| Compound | Space group | System | Functional | Result |
|---|---|---|---|---|
| Sn2InNa | P212121 | - | HSE06 | calculated bandgap energy 0.50 eV |
| Cu2Tl3Br6 | I4/mmm | - | r²SCAN | flatness of the equilibrium crystal habit 1; area fraction of {001} facets in the Wulff shape 12.7 % |
| SnZrCu2 | P63/mmc | B in an interstitial position (B_{i}) | r²SCAN | B binding energy (one added atom) -1.85 eV; volume occupied by a single inserted B atom 17.0 Å3; ΔM_tot of the cell on adding one B atom 0.00 μB |
| NiTiGe (112) | Pnma | no spin | r²SCAN | work function Φ 4.54 eV |